First-principles data

At the r²SCAN level, orthorhombic Na₃AgS₂ [Ibam] shows a CBM effective mass of 0.43 mₑ.
According to r²SCAN, hexagonal TiCoIn [P-62m] has a magnetic polarization J of 0.034 T and a degree of spin polarisation at the Fermi energy of 9 %.
According to r²SCAN, tetragonal HfWMn₂ [P4/mmm] has an interband contribution to ε2 at 3 eV of 29 and an interband contribution to ε2 at 5 eV of 14.
At the r²SCAN level, Ag2ZnBi [P4/mmm] shows a density of states at the Fermi level of 0.28 per eV per atom.
At the r²SCAN level, hexagonal Mn₂IrN [P-6m2] shows a formation energy of -0.39 eV/atom.
According to r2SCAN+SOC, monoclinic Ge₂SiSe₆ [C2/c] has a valence-band spin splitting of 0.00 meV, a valence-band spin-splitting coefficient α of 0.00 eV Å, a spin splitting of the conduction band of 0.00 meV and a conduction-band spin-splitting coefficient α of 0.00 eV Å.
According to r²SCAN, orthorhombic TiTaB [Cmcm] has an average interband contribution to Im(ε) in the 800–2500 nm range of 24.
At the r²SCAN level, monoclinic Fe₅Co₃ [P2/m] shows a net magnetization of 2.43 μB per atom.